DFT results

crystal & case & method & E_vac − EF [eV] \\
\hline
ordered Hf0.5Zr0.5TaSi & (100) film, thickness ~8 Å, Ti replacing the outermost Ta atoms & HSE06 & 4.01 \\